Simulation summary

We ran r2SCAN+rVV10 on Rb2SmHoSe4 [P2/m] and found that its E<sub>f</sub> is -2.03 eV per atom.
We ran r2SCAN+rVV10 on CaMgSe<sub>4</sub>Sn<sub>2</sub> [P2/m, monoclinic] and found that its effective electron mass at 2° to the a* axis is 0.22 m_e, its electron mass 2° off the c-axis is 0.27 m_e and its electron mass parallel to the b-axis is 0.39 m_e.
We ran r2SCAN shifted to the HSE06 gap on AgZn2WO6 [C2/m] and found that its computed absorption edge offset above E<sub>g</sub> is 0.14 eV, its energy at which direct absorption first reaches 10 per micrometre is 2.01 eV, its direct absorption coefficient at 589 nm is 30 per μm and its ideal solar cell efficiency for a 0.5 μm thick absorber with direct absorption only is 11.2 %.
When CaK<sub>2</sub>O<sub>10</sub>Si<sub>4</sub> [P-1, triclinic] is calculated with r2SCAN, the energy offset between the first and second valence bands is 0.01 eV.
When CoRuIr3 [C2/m] is calculated with r2SCAN, the E<sub>f</sub> is 0.00 eV per atom.
When YF3 [P63cm] is calculated with r2SCAN shifted to the HSE06 gap, the energy at which direct absorption first reaches 1 per micrometre is 10.21 eV, the computed absorption edge offset above E<sub>g</sub> is 0.13 eV, the energy at which direct absorption first reaches 10 per micrometre is 10.47 eV, the direct absorption coefficient at 589 nm is 0.00 per μm and the ideal solar cell efficiency for a 0.5 μm thick absorber with direct absorption only is 0.0 %.
We ran r2SCAN on YZrF7 [P21] and found that its 4d-projected electron count per Y site in the occupied bands is 0.9, its occupied Y 4d band center relative to the valence band maximum is -2.38 eV, its 4d-projected electron count per Zr site in the occupied bands is 1.5, its occupied Zr 4d band center relative to the valence band maximum is -2.82 eV, its 2p-projected electron count per F site in the occupied bands is 5.6 and its occupied F 2p band center relative to the valence band maximum is -1.65 eV.
We ran r2SCAN+rVV10 on BaCl<sub>9</sub>Cs<sub>3</sub>Ge<sub>2</sub> [P-3m1, trigonal] and found that its computed E<sub>g</sub> is 2.80 eV.